First-principles data

C at the coincidence interface of Cu(111) with two sheets of 2H-MoS2, one solute atom per 1.04 nm², matched at 19:12 surface cells, rotated by 6.6°, MoS2 strained by -0.2% and -0.2% by r²SCAN+rVV10 (remark: not checked against measurements; an idealized interface, with no sites tried inside the MoS2) -> free-surface segregation energy from an interstitial site in bulk Cu (negative if bound) (solute on the Cu fracture surface) -0.33 eV